[PBE] TbN in Fm-3m, (001) surface, 4.9 Å film: surface energy = 1.04 J/m²
[PBEsol] rhombohedral lithium antimonate(11-20) slab in R-3, 10.4 Å thick layer: surface energy = 1.32 J/m²
[RPBE] w-indium nitride(10-10) slab, 12.4 Å thick layer (remark: doubtful: it includes the strain energy of another functional's geometry): surface energy = 1.07 J/m²
[LDA] trigonal lanthanum oxide(0001) slab in P-3m1, 5.9 Å thick layer: surface energy = 0.92 J/m²
[PBEsol] orthorhombic PdAuSn8(010) slab in C222, 11.6 Å thick layer: surface energy = 0.46 J/m²
[MACE-MPA-0 (machine-learned potential)] cubic Ta2MoCo(110) slab in Fm-3m, 8.9 Å thick layer: surface energy = 2.49 J/m²
[PBE] tetragonal TaNiAl2(100) slab in I-4m2, 3.8 Å thick layer: surface energy = 1.76 J/m²
[PET-OMat-S (machine-learned potential)] Ga3Al2As3Sb2 in R3m, (11-20) surface, 4.1 Å film: surface energy = 0.42 J/m²
[PBEsol] L12 Ag3Au(111) slab, 4.7 Å thick layer: surface energy = 0.99 J/m²
[WC] cubic magnesium silicide(110) slab in Fm-3m, 9.0 Å thick layer (remark: doubtful: it includes the strain energy of another functional's geometry): surface energy = 0.88 J/m²
[BLYP] D03 triiron silicide(110) slab, 3.9 Å thick layer (remark: doubtful: it includes the strain energy of another functional's geometry): surface energy = 1.59 J/m²
[PET-MAD-S 1.6 (machine-learned potential)] Ge3Si2C in Imm2, (100) surface, 5.5 Å film: surface energy = 1.25 J/m²
[r2SCAN] hexagonal LaPtIn(10-10) slab in P-62m, 6.6 Å thick layer: surface energy = 1.15 J/m²
[rVV10] tetragonal Ba2SnPbO6(100) slab in I4/m, 11.8 Å thick layer (remark: doubtful: it includes the strain energy of another functional's geometry): surface energy = 1.19 J/m²
[PBE] HfFeSi in Pnma, (010) surface, 3.9 Å film (remark: doubtful: it includes the strain energy of another functional's geometry): surface energy = 2.64 J/m²
[PBE] rhombohedral MgHgS2(11-20) slab in R3m, 8.3 Å thick layer: surface energy = 0.33 J/m²
[PBE] MnFeNi2 in Pmmm, (110) surface, 6.3 Å film: surface energy = 1.87 J/m²
[PBEsol] trigonal InAlAs2(11-20) slab in P3m1, 6.2 Å thick layer: surface energy = 0.61 J/m²
[RPBE] cubic cadmium selenide(110) slab in Fm-3m, 12.0 Å thick layer (remark: doubtful: it includes the strain energy of another functional's geometry): surface energy = 0.36 J/m²
[PET-OMat-S (machine-learned potential)] trigonal Ta2W2CN3(11-20) slab in P3m1, 5.8 Å thick layer: surface energy = 2.46 J/m²
[PBEsol] tetragonal RuCuAl4(100) slab in I422, 11.9 Å thick layer: surface energy = 1.83 J/m²
[PET-OMat-S (machine-learned potential)] monoclinic lutetium tantalate(001) slab in P2/c, 5.2 Å thick layer: surface energy = 1.18 J/m²
[PBEsol+D3(BJ)] AgTlSe2 in R3m, (11-20) surface, 6.5 Å film (remark: doubtful: it includes the strain energy of another functional's geometry): surface energy = 0.55 J/m²
[PBE] trigonal MgCdZnO3(11-20) slab in P3m1, 5.0 Å thick layer: surface energy = 0.87 J/m²
[PBEsol] orthorhombic BaSrBi(100) slab in Imm2, 7.7 Å thick layer: surface energy = 0.46 J/m²
[PET-MAD-S 1.6+D3(BJ) (machine-learned potential)] chalcopyrite silver aluminum telluride(110) slab, 8.8 Å thick layer: surface energy = 0.46 J/m²
[PBEsol] tetragonal Nb2Cr2CN(110) slab in P4mm, 4.3 Å thick layer (remark: doubtful): surface energy = 2.25 J/m²
[PBEsol] GeSiO4 in Cmmm, (100) surface, 15.2 Å film: surface energy = 1.29 J/m²
[PBEsol] IrO2 in P42/mnm, (001) surface, 4.7 Å film: surface energy = 2.92 J/m²
[LDA] rhombohedral InAlPAs(11-20) slab in R3m, 8.1 Å thick layer: surface energy = 0.74 J/m²
[LDA] trigonal TiCrSe2(11-20) slab in P-3m1, 5.4 Å thick layer (remark: doubtful: it includes the strain energy of another functional's geometry): surface energy = 1.08 J/m²
[PBEsol] rhombohedral CoCuSi4(11-20) slab in R-3m, 3.9 Å thick layer: surface energy = 1.42 J/m²